{"compound": "orthorhombic CrCeS3", "space_group": "Pnma", "method": "MS0", "calculated band gap [eV]": 0.00}